According to r2SCAN meta-GGA, cubic perovskite calcium titanium trioxide (remark: doubtful: two programs disagree under PBEsol) has an extinction coefficient at 193 nm of 0.956.